Calculated properties

## Si$_{0.5}$Ge$_{0.5}$(100)(2×1) with one H at each end of every dimer, after taking up 3.3 × 10¹⁴ HF/cm², recoil ejection of H from the surface, 1.22 nm² slab at 0 K, H launched at 3.356 eV along the outward normal from 1.79 Å below the top atom, 1 bond to substrate Ge, single run
r²SCAN molecular dynamics results
local moment μ_H (within atomic spheres, t = 2.25 fs): 0.00 μB
local moment μ_H (within atomic spheres, t = 5.28 fs): 0.00 μB
local moment μ_H (within atomic spheres, t = 9.82 fs): 0.33 μB
local moment μ_H (within atomic spheres, t = 16.24 fs): 0.36 μB
local moment μ_H (within atomic spheres, t = 24.46 fs): 0.38 μB